Calculated properties

With DFT (r2SCAN), we obtain for TiPtZn (space group Cmcm, orthorhombic) a ρλ along the worst axis of 22.2 ×10⁻¹⁶ Ω m².
With DFT (r2SCAN), we obtain for Sr2ZnNbO6 (space group C2/m, monoclinic) a shortest Nb–O bond length of 1.97 Å, a shortest Zn–O bond length of 2.03 Å and a shortest Sr–O bond length of 2.56 Å.
With DFT (r2SCAN), we obtain for Ti8Rh7Al15 (space group Imm2, orthorhombic) a formation enthalpy of -0.83 eV per atom.
Calculations on Y5Rh2O12 (space group C2/m) with DFT (r2SCAN) yield an average atomic basin volume of yttrium from Bader analysis of 12.5 Å^3, an average atomic basin volume of rhodium from Bader analysis of 10.3 Å^3 and an average atomic basin volume of oxygen from Bader analysis of 13.8 Å^3.